Crystal & Symmetry & System & Theory & Remark & E$_{surf}$ [J m⁻²] \\
\hline
NbPtGe & Pnma & (001) surface, 15.0 Å film & TM & doubtful: it includes the strain energy of another functional's geometry & 2.2 \\
Al3 Cu1 Pd2 & No. 164 & (11$\bar{2}$0) facet, slab thickness = 6.4 Å & EAM (force field) & - & 1.2 \\
Cs2 F4 V1 & No. 139 & (100) facet, slab thickness = 8.5 Å & r²SCAN+D3(BJ)-ATM & not the ground state; doubtful: it includes the strain energy of another functional's geometry & 0.5 \\
Mg1 Pb4 S2 Se3 & No. 160 & (11$\bar{2}$0) facet, slab thickness = 4.2 Å & DFT (LDA) & doubtful: it includes the strain energy of another functional's geometry & 0.3 \\
FeIr5 & Cm & (010) surface, 5.4 Å film & HSE12s & doubtful: it includes the strain energy of another functional's geometry & 3.0 \\
Fe2 Mn1 Ni1 & No. 99 & (110) facet, slab thickness = 6.9 Å & PET-OMat-S (machine-learned potential) & - & 2.4 \\
Pt3Pd2 & I4/mmm & (110) surface, 3.9 Å film & DFT-r2SCAN & - & 2.0 \\
Nb1 Si6 Ti2 & No. 21 & (001) facet, slab thickness = 19.7 Å & DFT (LDA) & doubtful: it includes the strain energy of another functional's geometry & 2.3 \\
Ca1 N2 Ta1 & No. 166 & (10$\bar{1}$0) facet, slab thickness = 9.1 Å & DFT-r2SCAN & - & 2.2 \\
Ba1 Cu1 Sr2 & No. 166 & (11$\bar{2}$0) facet, slab thickness = 8.7 Å & r²SCAN+SOC & doubtful: it includes the strain energy of another functional's geometry & 0.5 \\
Be1 Mg1 Se2 & No. 122 & (110) facet, slab thickness = 6.0 Å & SevenNet-l3i5+D3(BJ) (machine-learned potential) & - & 0.7 \\
Au1 Ba1 Sn3 & No. 107 & (100) facet, slab thickness = 5.0 Å & PET-MAD-S 1.6 (machine-learned potential) & - & 0.5 \\
MgHg2Te3 & Cmc21 & (100) surface, 6.9 Å film & HISS & doubtful: it includes the strain energy of another functional's geometry & 0.1 \\
Ba1 S3 Sn1 & No. 62 & (010) facet, slab thickness = 5.9 Å & r²SCAN+D3(BJ) & - & 0.6 \\
Cl6 Nb1 Rb1 & No. 166 & (11$\bar{2}$0) facet, slab thickness = 14.4 Å & r²SCAN+rVV10 & - & 0.1 \\
Co2 Ge2 Pd1 & No. 127 & (101) facet, slab thickness = 8.8 Å & DFT-HSE06 & doubtful: it includes the strain energy of another functional's geometry & 0.2 \\
ordered Cd$_{0.5}$Hg$_{0.5}$S & No. 115 & (100) facet, slab thickness = 14.5 Å & DFT-HSE06 & - & 0.3 \\
Ca1 Ni1 Ru1 Si2 & No. 119 & (100) facet, slab thickness = 4.0 Å & DFT-r2SCAN & - & 1.8 \\
Au3 Cu3 Ga1 & No. 176 & (10$\bar{1}$0) facet, slab thickness = 12.5 Å & DFT-r2SCAN & - & 1.1 \\
Cu1 K1 O2 & No. 63 & (100) facet, slab thickness = 6.7 Å & GAM & doubtful: it includes the strain energy of another functional's geometry & 0.3 \\
Cl6 Fr2 Ta1 & No. 225 & (111) facet, slab thickness = 12.0 Å & DFT-PBEsol & - & 0.1 \\
Ag2 Hg1 Se1 Si1 Te3 & No. 8 & (010) facet, slab thickness = 4.4 Å & DFT-HSE06 & - & 0.2 \\
Nb4 Pt1 & No. 69 & (100) facet, slab thickness = 5.2 Å & SevenNet-l3i5 (machine-learned potential) & - & 1.9 \\
Pd5Au7 & C2/m & (100) surface, 6.4 Å film & rev-vdW-DF2 & doubtful: it includes the strain energy of another functional's geometry & 1.6 \\
Cu5 Ge1 & No. 12 & (100) facet, slab thickness = 7.6 Å & HSE12s & doubtful: it includes the strain energy of another functional's geometry & 1.3 \\
alpha-GaBr$_2$ & - & (001) facet, slab thickness = 10.0 Å & WC & doubtful: it includes the strain energy of another functional's geometry & 0.1 \\
ordered Hf$_{0.5}$Zr$_{0.5}$Pd$_2$In & No. 187 & (11$\bar{2}$0) facet, slab thickness = 4.5 Å & DFT-r2SCAN & - & 1.4 \\
Cu1 Ru1 & No. 187 & (11$\bar{2}$0) facet, slab thickness = 7.8 Å & DFT-r2SCAN & - & 2.2 \\
Ta1 Ti5 & No. 189 & (10$\bar{1}$0) facet, slab thickness = 4.3 Å & PET-OMat-S (machine-learned potential) & - & 1.7 \\
As3 B5 Sb2 & No. 5 & (100) facet, slab thickness = 11.7 Å & DFT-HSE06 & doubtful: it includes the strain energy of another functional's geometry & 1.8 \\
NbFeP & Pnma & (010) surface, 5.3 Å film & DFT-PBEsol & - & 3.2 \\
Al1 Co1 Ti1 & No. 63 & (001) facet, slab thickness = 10.0 Å & HSE12 & doubtful: it includes the strain energy of another functional's geometry & 2.4 \\